| formula | space group | system | theory | remark | result |
|---|---|---|---|---|---|
| BaCaCoWO6 | F-43m | - | GGA-PBEsol | doubtful: the cell and its end members may not have kept one structure | alloy formation enthalpy from the Fm-3m parent compounds Ba2CoWO6 and Ca2CoWO6 14.88 meV atom⁻¹ |
| ZrV2Mn | Immm | - | r²SCAN | - | volume 14.7 Å3/atom |
| Y2RuIr3Si4 | P-4m2 | Sn incorporated on the Si sublattice (Sn_Si) (site 2 of 3), 1 in 16 | rMS-RPBEl | - | average DOS within approximately ±0.4 eV of the Fermi level 0.485 states/eV per atom |
| Mn2ZnC | - | (11-20) film, about 8 Å thick (on the ordered crystal's own axes) | r²SCAN | - | magnetic moment 1.27 Bohr magnetons per atom |
| brannerite-type ThTi2O6 | - | - | r²SCAN | - | ε(0) 31.0 |
| (100)-oriented Au2CuSn3 surface | C2/m | 19.5 Å film | GGA-PBEsol | - | E_surf 0.93 J m-2 |
| Nb4CuSi | P4/mcc | Au incorporated on the Cu sublattice (Au_Cu), 1 in 4 | HSE | - | ΔE_sub -0.15 eV |
| orthorhombic InS | Pnnm | Pb substituting for S, 1 in 16 | HSE | - | calculated energy of the lowest unoccupied state relative to the highest occupied state 0.587 eV |
| MgZr2Pd9 | P4/mmm | neutral Zr vacancy, 24-atom cell, from the pure elements | r2SCAN+SOC | doubtful: it includes the strain energy of another functional's geometry | formation energy 5.19 eV |
| CoPtCu12 | R-3 | - | HSE12s | not the ground state | average DOS within approximately ±0.4 eV of the Fermi level 0.237 states/eV per atom; spin polarization near the Fermi level -2.65 %; maximum atom-resolved spin moment 2.035 Bohr magnetons |
| Co2AlSi2 | P-3m1 | Sn incorporated on the Si sublattice (Sn_Si), 1 in 18 | HSE | - | average DOS within approximately ±0.4 eV of the Fermi level 0.240 states/eV per atom |
| In5AlP2As4 | P3m1 | C incorporated on the P sublattice (C_P) (next to 3 Al and 1 In), 1 in 8 | r²SCAN | - | calculated widest gap in the density of states around E_F 0.511 eV; calculated energy of the lowest unoccupied state relative to the highest occupied state 0.000 eV |
| CuBi3O6 | P2/m | neutral interstitial Li atom (Li_i), 40-atom cell, from the pure elements | PET-MAD-S 1.6 (machine-learned potential) | - | formation energy -1.76 eV |
| Sc4Sb2PS | P2/m | neutral S on the P site (S_P), 32-atom cell | r2SCAN+SOC | - | average DOS within approximately ±0.4 eV of the Fermi level 0.372 states/eV per atom |
| ZrCuGe2 | P4/nmm | Si incorporated on the Ge sublattice (Si_Ge) (4-fold site), 1 in 16 | HSEsol | - | average DOS within approximately ±0.4 eV of the Fermi level 0.305 states/eV per atom |
| ZrS2 | R-3m | - | optB86b-vdW | - | calculated minimum direct band gap 1.509 eV |
| Pb3Sn2Se2Te3 | C2/m | - | PET-OMAD-S (machine-learned potential) | - | lowest q = 0 optical phonon frequency ν_opt (minus sign if imaginary) 33.83 1/cm |
| HfGeO4 | P-421m | - | HSE | - | ΔH_f -2.56 eV atom⁻¹ |
| (010)-oriented V2CuGa surface | P2_1/m | 6.2 Å film | r²SCAN | - | work function 3.98 eV |
| (101)-oriented Ag2HgBr4 surface | I-42m | 16.1 Å film | GGA-PBEsol | - | calculated minimum direct band gap 1.304 eV |
| Mo8CP3 | P422 | - | AM05 | doubtful: it includes the strain energy of another functional's geometry | ΔH_f -0.24 eV atom⁻¹ |
| EuAuAs | P63/mmc | (11-20) surface, 6.6 Å film | r²SCAN | - | magnetic moment 2.32 Bohr magnetons per atom |
| Au7Ag5 | C2/m | - | HSE | doubtful | average DOS within approximately ±0.4 eV of the Fermi level 0.209 states/eV per atom |
| Ag5Ga4 | I4/mmm | - | MS1 | doubtful: it includes the strain energy of another functional's geometry | ΔH_f 0.02 eV atom⁻¹ |